Simulation summary

Calculations on the reaction Al(NMe2)3* → Al vacancy + Al(NMe2)3(g) at a top Al atom (originally bonded to 3 F and 3 O) on fluorinated α-Al2O3(0001), with 10.2 F per nm² (in a rebuilt form of the surface, 1.37 nm² cell) with HSE06-D3(BJ)//r2SCAN+rVV10 (remark: not checked against measurements; a state may be metastable; the starting site has a lower form; the surface has many rebuilt forms, and lower ones may exist) yield a desorption energy of the etch product of 5.94 eV.